{"formula": "ScSe2", "sg": "#12", "xc": "r²SCAN", "electronic dielectric permittivity εel (r2SCAN meta-GGA)": 8.92}